First-principles data

## hexagonal CaPt2(10-10) slab [P63/mmc], 9.3 Å film
DFT (PBEsol) results
E_surf: 1.4 J/m^2

## BeZnS2 [Pna21], (100) surface, 15.5 Å film
WC results
EA: 3.1 eV

## orthorhombic Ir2Ni(0 0 1) slab [Pnma], 3.9 Å film
r2SCAN+SOC results
E_surf: 2.4 J/m^2

## Sc2PdAg [Fm-3m], (110) surface, 7.0 Å film
AM05 results
density of states within about 0.2 eV of the Fermi energy: 0.943 states/eV per atom

## monoclinic Cd4ZnS3Se2 [Cm]
DFT (PBEsol) results
cell volume per atom: 25 Å3/atom

## cubic RhNi3 [Pm-3m]
PET-OMat-S (machine-learned potential) results
cell volume per atom: 12 Å3/atom

## Mg8O2AsS5 [Cc], middle pair
r2SCAN+D3(BJ)-ATM results
calculated energy separation between the highest filled and lowest empty states: 0.907 eV

## hexagonal Ta2RuN3(10-10) slab [P-62m], 13.3 Å film
PET-OMAD-S (machine-learned potential) results
E_surf: 3.1 J/m^2

## L12 Mn3Sb(1 1 1) slab, 6.5 Å film
HSE06 hybrid DFT results
remark: doubtful: it includes the strain energy of another functional's geometry
E_surf: 1.2 J/m^2

## monoclinic LaMoO4(0 1 0) slab [C2/c], 17.2 Å film
HSE06 hybrid DFT results
remark: doubtful: it includes the strain energy of another functional's geometry
E_surf: 0.7 J/m^2

## CePdAl3 [I4mm], (100) surface, 6.4 Å film
r2SCAN meta-GGA results
density of states within about 0.2 eV of the Fermi energy: 1.795 states/eV per atom

## rhombohedral CdI2 [R-3m], two-dimensional structure, 1 layer
HISS results
electron band mass: 0.44 m_e